Calculated properties

## tungsten digermanide (I4/mmm), (100)-oriented surface, 5.0 Å thick film
PBEsol results
surface energy: 1.9 J/m2

## ordered GaP0.5As0.5 (R3m), (11-20)-oriented surface, 3.9 Å thick film
PBE results
remark: doubtful: it includes the strain energy of another functional's geometry
surface energy: 0.5 J/m2

## rock-salt magnesium telluride, (001)-oriented surface, 14.9 Å thick film
PET-OMat-S (machine-learned potential) results
surface energy: 0.2 J/m2

## zinc-blende AlP (F-43m), (110) surface, 7.7 Å film
MACE-MPA-0 (machine-learned potential) results
surface energy: 0.8 J/m2

## MnNiAl (P63/mmc), (11-20)-oriented surface, 4.1 Å thick film
LDA results
remark: doubtful: it includes the strain energy of another functional's geometry
surface energy: 2.4 J/m2

## ordered Hf0.5Zr0.5O2 (Pmmn), (100)-oriented surface, 7.1 Å thick film
PBE results
remark: doubtful: it includes the strain energy of another functional's geometry
surface energy: 0.9 J/m2

## wurtzite beryllium selenide, (11-20)-oriented surface, 3.7 Å thick film
LDA results
remark: doubtful: it includes the strain energy of another functional's geometry
surface energy: 0.5 J/m2

## HfWN2 (P-6m2), (11-20)-oriented surface, 7.4 Å thick film
PBE results
surface energy: 2.3 J/m2

## IrNiGe2 (Pmn21), (100)-oriented surface, 7.2 Å thick film
PW91 results
remark: doubtful: it includes the strain energy of another functional's geometry
surface energy: 1.7 J/m2

## zinc-blende GaAs (F-43m), (110) surface, 8.1 Å film
PBEsol results
remark: doubtful: it includes the strain energy of another functional's geometry
surface energy: 0.7 J/m2
observed: surface energy = 0.76 J/m² ((110) face, fracture surface energy)

## MoAlB MAB phase, (001)-oriented surface, 10.8 Å thick film
PET-OMat-S (machine-learned potential) results
surface energy: 2.7 J/m2

## YNbO4 (P2/c), (001) surface, 5.3 Å film
WC results
remark: doubtful: it includes the strain energy of another functional's geometry
surface energy: 0.9 J/m2

## PdNiGaAl (P4mm), (110) surface, 6.2 Å film
PBEsol results
surface energy: 1.4 J/m2

## CuYOS (R3m), (11-20)-oriented surface, 7.6 Å thick film
WC results
remark: doubtful: it includes the strain energy of another functional's geometry
surface energy: 1.0 J/m2

## TaVC (P3m1), (11-20) surface, 4.5 Å film
MACE-MPA-0 (machine-learned potential) results
surface energy: 3.1 J/m2

## rubidium bromide (Pm-3m), (110)-oriented surface, 11.2 Å thick film
PBE+D3(BJ) results
remark: doubtful: it includes the strain energy of another functional's geometry
surface energy: 0.3 J/m2